Calculated properties

HSE gives the (101) surface plane of RbBaPS4 [No. 62] (outermost layer Rb, subsurface 2 S, from the bulk band edges) an ionization energy of 5.4 eV. HSE gives Be on B's site in YB3O6 [Ibam] (site 4b at 0.5 0 0.25) (remark: further charges may be stable) a (0/−) charge transition level above the VBM of 0.67 eV and a (0/−) charge transition level below the CBM of 6.26 eV. r²SCAN with HSE06 band edges gives Sr vacancy in BaSrCu2Se2F2 [P4mm] (in the growth that favours it most) (remark: further charges may be stable) a formation energy with the Fermi level at midgap of 0.10 eV. r²SCAN+U gives InV3O8 [No. 1] a nearest-neighbour bond length d(V–O) of 1.65 Å and a nearest-neighbour bond length d(In–O) of 2.05 Å. HSE predicts that the La_Zr-Mg_Hf associate in ordered Hf0.5Zr0.5O2 [No. 7] (an ordered alloy) (remark: the host may rearrange around La_Zr–Mg_Hf(+2); shallow levels aren't counted) has a most positive stable net charge of 2 e. HSE gives Si on Zr's site next to Y on Zr's site in monoclinic ZrO2 [P21/c] a binding energy Eb (EF = Ev + Eg/2, positive means attraction) of 0.45 eV and a binding energy Eb (neutral pair from neutral constituents, positive means attraction) of 0.80 eV. r²SCAN gives the (10-10) surface of Cr2Te3 [P-31c] (ending in half a plane of Cr2Te4 over Cr3Te4) a mean of the two principal surface stresses (tension positive) of 0.2 N/m. r²SCAN+rVV10 with HSE06 band edges gives an O_i center in bismuth oxyselenide [No. 15] (in the growth that favours it most) a formation energy at the VBM for charge state +2 of -0.50 eV, a formation energy at the VBM for charge state +1 of 0.37 eV, a formation energy at the VBM for charge state 0 of 0.74 eV, a formation energy at the VBM for charge state -1 of 2.29 eV and a formation energy at the VBM for charge state -2 of 3.02 eV.